1. interstitial F in amorphous In-Zn oxide (In:Zn = 1:2), charge -1, as a fluoride ion, with F bonded to Zn at 2.02 Å, Zn at 2.13 Å, Zn at 2.48 Å: DFT (r2SCAN) (remark: a learned potential made the glass) highest harmonic wavenumber of the defect's atoms, with the host held 324 cm-1, Bader charge of that F -0.81 e
2. PCl3/NiSi(010), clean surface, Pnma setting (b shortest), coverage 0.89 per nm², intact: rev-vdW-DF2 (remark: not checked against measurements; may include a relaxation of the slab itself; the thin slab distorts; the surface is metastable, as it has a lower form; at best metastable, as a reacted form is lower in r2SCAN+rVV10) adsorption energy (negative if bound) -2.11 eV
3. amorphous Si3N4 with 4.3 NH2 and 4.3 NH per nm², reaction NH2* + benzotriazole → C6H4N3* + NH3, 1.16 nm² cell, gas at 10 Pa: transition-state theory on optB88-vdW//r2SCAN+rVV10 (remark: r2SCAN+rVV10 missed its lab check on sticking probabilities; its edge-sharing tetrahedra may be unusually reactive; one patch of a glass that a learned potential made; the saddle may be that of another motion; the slab has a lower form) Arrhenius activation energy of the reaction from the adsorbed state (250 °C) 1.16 eV, log10 of the rate constant of the reaction from the adsorbed state in s⁻¹ (250 °C) 1.7, log10 of the reverse rate constant in s⁻¹ (250 °C) 4.3, log10 of the reaction probability per collision (250 °C) -5.0
4. gaseous RuMeF2, name: difluoro(methyl)ruthenium: ωB97X-D3(BJ) Hirshfeld charge on the Ru atom 0.68 e, Hirshfeld charge on the methyl ligand -0.06 e, Hirshfeld charge on each F atom -0.31 e, Hirshfeld spin population on the Ru atom 2.62, Hirshfeld spin population on the methyl ligand 0.01, Hirshfeld spin population on each F atom 0.18